the reaction NbCl5* + Si* → NbCl4* + SiCl* on Si-terminated NbSi2(10-12) precovered with 13.7 Si per nm², 1.53 nm² cell | rev-vdW-DF2 (remark: the layer has a lower arrangement that the search missed) | TS Nb···Cl distance (bond cleavage): 2.64 Å | r(Cl···Si) of the newly forming bond in the transition structure: 2.51 Å | ν‡ (magnitude of the imaginary frequency, fixed slab): 23 cm⁻¹ | q_Bader(ads) at the TS: -0.14 e | ZPE(TS) − ZPE(reactant state): -0.02 eV